| formula | symmetry | theory | result |
|---|---|---|---|
| triclinic Sr7Ta4V2O21 | P1 | r²SCAN | formation energy with respect to competing phases 24 meV/atom |
| trigonal AuGaSiF6 | P3 | r²SCAN | formation energy with respect to competing phases 60 meV/atom; energy of cohesion 4.50 eV atom⁻¹; electronic density of states at the Fermi level N(EF) 0.07 per eV per atom |
| monoclinic Nb8Si | C2/m | r²SCAN | formation energy with respect to competing phases 6 meV/atom; electronic density of states at the Fermi level N(EF) 1.00 per eV per atom |
| rhombohedral Li6Ni2CuN3 | R-3 | r²SCAN | formation energy with respect to competing phases 11 meV/atom; electronic density of states at the Fermi level N(EF) 0.03 per eV per atom |
| LaBiSbO6 | P21/c | r2SCAN+rVV10 | formation energy with respect to competing phases 12 meV/atom; energy of cohesion 5.11 eV atom⁻¹ |
| triclinic ScTaO3S | P-1 | r2SCAN+rVV10 | formation energy with respect to competing phases 58 meV/atom; energy of cohesion 7.01 eV atom⁻¹ |
| monoclinic Ta2NbO8 | P2 | r²SCAN | formation energy with respect to competing phases 41 meV/atom |
| monoclinic MoSi2O7 | P21 | r2SCAN+rVV10 | formation energy with respect to competing phases 20 meV/atom; energy of cohesion 6.21 eV atom⁻¹ |